First-principles data

Task: estimate the r2SCAN meta-GGA result for Pr3Co3Ga [Cmcm].
Answer: compression modulus 67 GPa

Task: estimate the r2SCAN meta-GGA result for Ba₃SrO₄ [Pm-3m, no. 221].
Answer: G 41 GPa and elastic modulus 105 GPa

Q: What does r2SCAN with spin-orbit coupling give for Sb₄Te₃ [R-3m, no. 166]?
A: The E_inv (r2SCAN, negative for inverted bands) is -1.05 eV.

Task: estimate the r2SCAN meta-GGA result for Ti₂Nb₂C₃ [R-3m, no. 166].
Answer: G 154 GPa and elastic modulus 382 GPa